Calculations on an m-Hf0.5Zr0.5O2 (010) slab in vacuum (P21/c, 6 cation layers) (hafnium planes alternating with zirconium planes, each surface having 2 oxygen atom(s) per 27 Å² cell replaced with 2 fluorine atoms apiece) with r2SCAN+rVV10 (remark: not checked against measurements) yield a mean bond length of F bound to 1 cation (at the face with the higher vacuum level) of 1.89 Å, a mean Bader charge of F bound to 1 cation (at the face with the higher vacuum level) of -0.65 e, a mean cation–F bond length for 2-coordinate F on the higher-vacuum-level side of 2.10 Å, an average Bader charge of F bonded to 2 cations at the surface with the higher vacuum level of -0.73 e, a mean cation–O bond length for 3-coordinate O on the higher-vacuum-level side of 2.09 Å and an average Bader charge of O bonded to 3 cations at the surface with the higher vacuum level of -1.30 e.